Simulation summary

DFT-PBEsol gives Ti2C (space group R-3m) (-1.5% biaxial strain in the (10-10) plane) a mean atomic volume of 12.6 Å³ per atom.

DFT-PBE predicts that MoGeC₂ (space group P6₃mc) (at 6 GPa) has a mean atomic volume of 12.3 Å³ per atom.